Simulation summary

Mg5OSe4 (space group Immm)
functional: GW (G0W0@HSE06)
calculated Eg: 2.98 eV

Al2GeS (space group I-42d), at 6 GPa
functional: B1WC
calculated Eg: 1.71 eV

Ba5Se4Te (space group I4/m)
functional: GW (G0W0@r2SCAN)
calculated Eg: 3.23 eV

Pd8Mn (space group I4/mmm), spins alternating (001) planes
functional: HSE06
calculated Eg: 0.00 eV

Y3PtCd2 (space group P-3m1)
functional: SCAN
calculated Eg: 0.00 eV

Ag4Cu2Sn2SOTe6 (space group Cm)
functional: PBEsol
calculated Eg: 0.00 eV

Mg2CuAlS4 (space group I-42m), on the lattice of Mg2CuAlSe4
functional: DD-r2SCANH
calculated Eg: 3.30 eV

Te (space group Pm-3m), at 6 GPa
functional: HSE06
calculated Eg: 0.00 eV
lab value: Te (phase not stated) at ambient pressure: band gap 0.32 eV (linear extrapolation to 0 K, conductivity and Hall effect)

SrAg2Te2 (space group I4/mmm)
functional: HSE06
calculated Eg: 1.30 eV

Cd3MgS2Te2 (space group Pmm2), +1.6% biaxial strain in the (100) plane, other dimensions held
functional: MS2
calculated Eg: 1.08 eV

CsHBr2 (space group I4/mcm)
functional: r2SCAN
calculated Eg: 5.25 eV

C6H16I2N2Pd (space group C2/c), at 3 GPa
functional: HSE06
calculated Eg: 2.65 eV

Li3NbO4 (space group I-43m)
functional: evGW@r2SCAN
calculated Eg: 7.00 eV

CBr3F3Ge (space group C2/m), at 1 GPa
functional: ωB97X
calculated Eg: 9.68 eV

CaLaAuCd (space group F-43m)
functional: HSE06
calculated Eg: 0.00 eV

SrRu2S6 (space group P-31m)
functional: AM05
calculated Eg: 0.00 eV

SrSnZr2O6 (space group R3), at 8 GPa
functional: MS-B86bl
calculated Eg: 2.86 eV

HfCu2Zn (space group P4/mmm), on the lattice of TiCu2Zn
functional: HSE06
calculated Eg: 0.00 eV

LuTeF (space group Cmcm)
functional: DD-RSH-CAM
calculated Eg: 2.48 eV

L12 Pt3Sn (space group Pm-3m)
functional: mBEEF
calculated Eg: 0.00 eV

Zr6FeIn5 (space group Immm)
functional: r2SCAN
calculated Eg: 0.00 eV

PbIn2Te4 (space group I422), on the lattice of BaIn2Te4
functional: r2SCAN
calculated Eg: 1.07 eV

Mg4S2SeTe (space group P3m1), +2% biaxial strain in the (0001) plane, other dimensions held
functional: GW (G0W0@PBE)
calculated Eg: 2.80 eV

PdPtNi4B2 (space group Amm2)
functional: OFR2
calculated Eg: 0.00 eV

In2Al2BP5 (space group Cm), +2.4% biaxial strain in the (010) plane
functional: evGW0@r2SCAN
calculated Eg: 1.58 eV

AuAlTiSe4 (space group I-4), on the lattice of AgAlTiSe4
functional: CAM-B3LYP
calculated Eg: 4.12 eV

RuCo6Ni (space group P4/mmm)
functional: AM05
calculated Eg: 0.00 eV

Be3CdZn3S7 (space group R3m)
functional: HSE06
calculated Eg: 2.98 eV

Fe3NiSi4 (space group R3), at 2.5 GPa
functional: PBEsol+DMFT
calculated Eg: 0.00 eV

PtNb2S6 (space group C2/m), at 4.5 GPa
functional: GFN1-xTB (tight binding)
calculated Eg: 0.00 eV

HgCd3Se4 (space group R3m)
functional: HSE06
calculated Eg: 0.89 eV

CuCr5Se8 (space group F-43m), -1.2% biaxial strain in the (001) plane
functional: PBEsol
calculated Eg: 0.00 eV